Computed values

Within DFT (r2SCAN), tetragonal BaRh₂SnP (I4mm, #107) is found to have a stiffness coefficient c11 of 147 GPa, a stiffness coefficient c12 of 64.1 GPa, a stiffness coefficient c13 of 47.0 GPa, a stiffness coefficient c33 of 80.3 GPa, a stiffness coefficient c44 of 35.6 GPa and a stiffness coefficient c66 of 73.8 GPa.
monoclinic Cs₂Sn₃Sb₂S₁₀ (P2₁/c, #14) was studied in r²SCAN+rVV10 shifted to the HSE06 gap, where its static refractive index n(0) equals 2.40, its ion-clamped dielectric constant equals 5.74, its RI at 589 nm equals 2.58, its static electronic birefringence equals 0.082, its birefringence (λ = 589 nm) equals 0.087 and its direct optical absorption onset E_onset at 1 μm⁻¹ equals 2.75 eV.
Within r²SCAN+rVV10, Rb2Hg2SnBr8 (C2/m) is found to have a mean atomic volume of 33 Å³ per atom.
Pb2TiVO6 (I4mm) was studied in r²SCAN+U, where its max. atomic-sphere spin moment ms equals 0.71 μ_B.
C10H20O7 (P-1) was studied in r²SCAN+rVV10, where its hole effective mass along [101] equals 1.6 m₀, its hole effective mass along a direction 8° from [11̄0] equals 16 m₀ and its hole effective mass along a direction 6° from [111̄] equals 42 m₀.
Within DFT (r2SCAN), Hf2BiP (P63/mmc) is found to have a Hf 5d orbital occupancy per atom of 3.2, an occupied Hf 5d band center relative to the Fermi level of -2.89 eV, a Bi 6s orbital occupancy per atom of 1.6, an occupied Bi 6s band center relative to the Fermi level of -11.33 eV, a Bi 6p orbital occupancy per atom of 3.6 and an occupied Bi 6p band center relative to the Fermi level of -2.93 eV.
Within DFT (r2SCAN), monoclinic Zr₆Ni₂N (C2/m, #12) is found to have a Zr 4d orbital occupancy per atom of 3.0, an occupied Zr 4d band center relative to the Fermi level of -1.80 eV, a Ni 3d orbital occupancy per atom of 8.8, an occupied Ni 3d band center relative to the Fermi level of -2.47 eV, a N 2p orbital occupancy per atom of 4.1 and an occupied N 2p band center relative to the Fermi level of -4.86 eV.
Within DFT (r2SCAN), tetragonal La₂Ir₄ZnGe₃ (P4̄m2, #115) is found to have a Zn 3d orbital occupancy per atom of 9.9, an occupied Zn 3d band center relative to the Fermi level of -7.44 eV, a Ge 4s orbital occupancy per atom of 1.4, an occupied Ge 4s band center relative to the Fermi level of -9.50 eV, a Ge 4p orbital occupancy per atom of 2.8 and an occupied Ge 4p band center relative to the Fermi level of -4.01 eV.
Within r²SCAN+rVV10, monoclinic BaSn₄Bi₂ (C2/m, #12) is found to have a 5d-projected local density of states at the Fermi level per eV per barium atom of 0.30, a 5s-projected local density of states at the Fermi level per eV per tin atom of 0.059, a 5p-projected local density of states at the Fermi level per eV per tin atom of 0.30, a 6s-projected local density of states at the Fermi level per eV per bismuth atom of 0.032 and a 6p-projected local density of states at the Fermi level per eV per bismuth atom of 0.42.
monoclinic CuPt₂S₄ (P2/m, #10) was studied in r²SCAN shifted to the HSE06 gap, where its calculated onset energy in excess of the band gap Eg equals 0.51 eV, its direct optical absorption onset E_onset at 10 μm⁻¹ equals 1.67 eV, its absorption coefficient at 589 nm from direct transitions equals 37 per μm and its theoretical maximum power conversion efficiency of a 0.5 μm thick solar cell from direct absorption equals 17.8 %.
Within r²SCAN+U, monoclinic Dy₅Mo₂O₁₂ (C2, #5) (remark: 4f levels left out) is found to have a hull distance of 0.0 meV/atom, a crystal density of 7.94 g/cc and a total magnetic moment without the 4f contribution of 0.00 μB per formula unit.
Within DFT (r2SCAN), cubic CaZn₁₃ (Fm3̄c, #226) is found to have an absorptive part of the interband relative permittivity at 3 eV of 21 and an absorptive part of the interband relative permittivity at 5 eV of 3.6.
Fr2NaGdCl6 (Fm-3m) was studied in r²SCAN+rVV10 shifted to the HSE06 gap, where its direct optical absorption onset E_onset at 10 μm⁻¹ equals 7.52 eV, its absorption coefficient at 589 nm from direct transitions equals 0.00 per μm and its theoretical maximum power conversion efficiency of a 0.5 μm thick solar cell from direct absorption equals 0.0 %.
Within r²SCAN+U, triclinic Sr₁₀Fe₅WMo₄O₃₀ (P1̄, #2) is found to have a minimum molybdenum–oxygen bond distance d_min of 1.87 Å, a minimum tungsten–oxygen bond distance d_min of 1.90 Å, a minimum iron–oxygen bond distance d_min of 1.94 Å and a minimum strontium–oxygen bond distance d_min of 2.58 Å.
Within DFT (r2SCAN), orthorhombic MnPd₁₄Ge (Amm2, #38) is found to have a minimum palladium–germanium bond distance d_min of 2.60 Å, a minimum manganese–palladium bond distance d_min of 2.63 Å and a nearest-neighbour Pd–Pd distance of 2.71 Å.
cubic Fr₂NaAcBr₆ (Fm3̄m, #225) was studied in r²SCAN+rVV10, where its electron band mass equals 0.33 m₀.